m-HfO$_2$, Tc replacing Hf, net magnetization 0 μB (q = -3), 1 μB (q = -4), metastable geometry for q = -3 | DD-r2SCAN (remark: one charge is never the lowest (negative U); a lower electronic state was found; the host also self-traps holes; such barriers missed their lab check, and real ones can be far lower) | Marcus capture barrier (hole capture at charge -4): 2.41 eV
c-silicon, tantalum at an interstitial site (Ta$_{i}$), μ$_{tot}$(q = +2) = 3 μB, μ$_{tot}$(q = +1) = 2 μB | DFT-r2SCAN (remark: the spin is unsure; such barriers missed their lab check, and real ones can be far lower) | Marcus capture barrier (electron capture at charge +2): 1.69 eV | classical capture barrier from the configuration-coordinate curves (hole capture at charge +1): 0.00 eV | Marcus capture barrier (hole capture at charge +1): 0.00 eV